r²SCAN+rVV10 run on one Na atom on free-standing pristine graphene, at 2% biaxial tension (remark: not checked against measurements) finished: barrier to pass through the sheet from where it lands = 13.20 eV